Calculations on the second transition state in the aqueous cleavage of the Si-O bond of Si(OH)2F-OSi(OH)3 (a cluster model of SiO2) by acid hydrolysis with H3O⁺ (2 further explicit waters, etchant at 1 mol/L, associative path; at this point: H transfer) with ωB97M-V/SMD//B3LYP-D4 yield a Si-O Wiberg bond order (bond to the leaving group) of 0.44, a q_IAO(central Si) of 1.96 e and a q_IAO(leaving O) of -0.90 e.
Calculations on the Si(CH3)2(OH)-OSi(OH)3 cluster (model of a low-k organosilicate) at the second transition state of aqueous Si-O cleavage by H2F3⁻ (3 further explicit waters, etchant at 1 mol/L, associative path; at this point: Si-O breaks) with ωB97M-V/SMD//B3LYP-D4 yield a Si-O Wiberg bond order (bond to the leaving group) of 0.22, a q_IAO(central Si) of 1.72 e and a q_IAO(leaving O) of -0.89 e.
With ωB97M-V/SMD//B3LYP-D4, we obtain for the second transition state in the aqueous cleavage of the Si-O bond of SiF3-OSn(OH)3 (a cluster model of a silicate of Sn) by water (3 further explicit waters, in pure water, associative path; at this point: H transfer) a Si-O Wiberg bond order (bond to the leaving group) of 0.79, a q_IAO(central Si) of 2.00 e and a q_IAO(leaving O) of -1.05 e.
Calculations on the first intermediate in the aqueous cleavage of the Si-O bond of SiF3-OHf(OH)3 (a cluster model of a silicate of Hf) by F⁻ (3 further explicit waters, etchant at 1 mol/L, associative path; at this point: adduct) with ωB97M-V/SMD//B3LYP-D4 yield a Si-O Wiberg bond order (bond to the leaving group) of 0.79, a q_IAO(central Si) of 2.01 e and a q_IAO(leaving O) of -0.98 e.
Calculations on Si(CH2OH)(OH)2-OSiH3(aq) (before the bond indicated by the dash is attacked) with ωB97M-V/SMD//B3LYP-D4 yield a Si-O Wiberg bond order (bond to the leaving group) of 0.73, a q_IAO(central Si) of 1.86 e, a q_IAO(leaving O) of -1.02 e, a highest occupied MO energy of -10.591 eV and a LUMO level (possibly a diffuse orbital) of 0.742 eV.
Calculations on the first transition state in the aqueous cleavage of the Si-O bond of Si(OH)2-O in the ring Si(OH)2O(SiH2O) (a cluster model of strained SiO2) by HF with H3PO4 (3 further explicit waters, etchant at 1 mol/L, its parts already together, associative path; at this point: Si-F forms and H transfer) with ωB97M-V/SMD//B3LYP-D4 yield a Si-O Wiberg bond order (bond to the leaving group) of 0.62, a q_IAO(central Si) of 1.90 e, a q_IAO(leaving O) of -1.00 e and a Wiberg index of the developing Si···F bond of 0.19.
Calculations on the third intermediate in the aqueous cleavage of the Si-O bond of Si(NH2)3-OSiH3 (a cluster model of silicon oxynitride) by F⁻ with NH4⁺ (3 further explicit waters, etchant at 1 mol/L, its parts already together, associative path; at this point: adduct) with ωB97M-V/SMD//B3LYP-D4 yield a Si-O Wiberg bond order (bond to the leaving group) of 0.57, a q_IAO(central Si) of 1.79 e, a q_IAO(leaving O) of -1.04 e and a Wiberg bond order (WBO) of the new silicon–fluorine bond of 0.47.
Calculations on the intermediate formed during Si–O scission of the SiO2 model cluster Si(OH)3-OSi(OH)3 by aqueous HF (no further explicit waters, etchant at 1 mol/L, associative path; at this point: adduct) with ωB97M-V/SMD//B3LYP-D4 yield a Si-O Wiberg bond order (bond to the leaving group) of 0.68, a q_IAO(central Si) of 1.96 e, a q_IAO(leaving O) of -1.03 e and a Wiberg bond order (WBO) of the new silicon–fluorine bond of 0.54.
With ωB97M-V/SMD//B3LYP-D4, we obtain for the first transition state in the aqueous cleavage of the Si-O bond of SiF3-OGa(OH)2(H2O) (a cluster model of a silicate of Ga) by OH⁻ (3 further explicit waters, etchant at 1 mol/L, associative path; at this point: Si-O forms) a Si-O Wiberg bond order (bond to the leaving group) of 0.88, a q_IAO(central Si) of 2.06 e, a q_IAO(leaving O) of -1.02 e and a Wiberg index of the developing Si···O bond of 0.16.
Calculations on the first intermediate along the aqueous acid-hydrolysis pathway, with H3O⁺, for the Si-O bond of Si(OH)F2-OSiH3 (SiO2 cluster) (2 further explicit waters, etchant at 1 mol/L, associative path; at this point: adduct) with ωB97M-V/SMD//B3LYP-D4 yield a Si-O Wiberg bond order (bond to the leaving group) of 0.72, a q_IAO(central Si) of 2.00 e and a q_IAO(leaving O) of -1.03 e.
Calculations on the first transition state in the wet etching of SiO2 by F⁻(aq), modeled as Si-O bond breaking in the Si(OH)2F-OSiH3 cluster (4 further explicit waters, etchant at 1 mol/L, associative path; at this point: Si-F forms) with ωB97M-V/SMD//B3LYP-D4 yield a Si-O Wiberg bond order (bond to the leaving group) of 0.71, a q_IAO(central Si) of 1.96 e, a q_IAO(leaving O) of -1.02 e and a Wiberg index of the developing Si···F bond of 0.16.
With ωB97M-V/SMD//B3LYP-D4, we obtain for TS3 for H2O-mediated Si-O bond rupture in SiF3-OSiH3, a cluster representing SiO2, in aqueous solution (no further explicit waters, etchant at 1 mol/L, associative path; at this point: Si-O breaks) a Si-O Wiberg bond order (bond to the leaving group) of 0.13, a q_IAO(central Si) of 2.10 e and a q_IAO(leaving O) of -0.87 e.
With ωB97M-V/SMD//B3LYP-D4, we obtain for the reaction intermediate for Si–O bond cleavage by HF2⁻ in the SiO2 cluster model Si(OSiH3)(OH)2-OSiH3 in aqueous solution (no further explicit waters, etchant at 1 mol/L, associative path; at this point: adduct) a Si-O Wiberg bond order (bond to the leaving group) of 0.66, a q_IAO(central Si) of 1.90 e, a q_IAO(leaving O) of -1.03 e and a Wiberg bond order (WBO) of the new silicon–fluorine bond of 0.45.
Calculations on the intermediate in the aqueous cleavage of the Si-O bond of Si(OH)2-O in the ring Si(OH)2O(SiH2O) (a cluster model of strained SiO2) by HF2⁻ with NH4⁺ (3 further explicit waters, etchant at 1 mol/L, its parts already together, associative path; at this point: adduct) with ωB97M-V/SMD//B3LYP-D4 yield a Si-O Wiberg bond order (bond to the leaving group) of 0.47, a q_IAO(central Si) of 1.90 e, a q_IAO(leaving O) of -1.04 e and a Wiberg bond order (WBO) of the new silicon–fluorine bond of 0.52.
With ωB97M-V/SMD//B3LYP-D4, we obtain for the second transition state in the aqueous cleavage of the Si-O bond of Si((CH2)3NH2)(OH)2-OSiH3 (a cluster model of a low-k film or a silane's monolayer) by acid hydrolysis with H3O⁺ (3 further explicit waters, etchant at 1 mol/L, associative path; at this point: H transfer) a Si-O Wiberg bond order (bond to the leaving group) of 0.51, a q_IAO(central Si) of 1.76 e and a q_IAO(leaving O) of -1.01 e.
Calculations on the first intermediate in the aqueous cleavage of the Si-O bond of Si(OSiH3)3-OSiH3 (a cluster model of SiO2) by two HF (3 further explicit waters, etchant at 1 mol/L, its parts already together, associative path; at this point: adduct) with ωB97M-V/SMD//B3LYP-D4 yield a Si-O Wiberg bond order (bond to the leaving group) of 0.68, a q_IAO(central Si) of 1.88 e, a q_IAO(leaving O) of -1.00 e and a Wiberg bond order (WBO) of the new silicon–fluorine bond of 0.46.
Calculations on the intermediate of Si-O bond cleavage by water with H2SO4 as assisting agent in the SiO2 cluster model Si(OSiH3)3-OH, aqueous phase (3 further explicit waters, etchant at 1 mol/L, its parts already together, associative path; at this point: adduct) with ωB97M-V/SMD//B3LYP-D4 yield a Si-O Wiberg bond order (bond to the leaving group) of 0.39, a q_IAO(central Si) of 1.89 e and a q_IAO(leaving O) of -0.69 e.
Calculations on the second transition state in the aqueous cleavage of the Si-O bond of Si(GeH3)3-OH (a cluster model of SiGe) by OH⁻ (3 further explicit waters, etchant at 1 mol/L, associative path; at this point: Si-O breaks and H transfer) with ωB97M-V/SMD//B3LYP-D4 yield a Si-O Wiberg bond order (bond to the leaving group) of 0.12, a q_IAO(central Si) of 0.70 e and a q_IAO(leaving O) of -0.92 e.
Calculations on the first intermediate in the aqueous cleavage of the Si-O bond of Si(OSiH3)(OH)2-OSiH3 (a cluster model of SiO2) by H3PO4 (6 further explicit waters, etchant at 1 mol/L, associative path; at this point: adduct) with ωB97M-V/SMD//B3LYP-D4 yield a Si-O Wiberg bond order (bond to the leaving group) of 0.64, a q_IAO(central Si) of 1.86 e and a q_IAO(leaving O) of -1.01 e.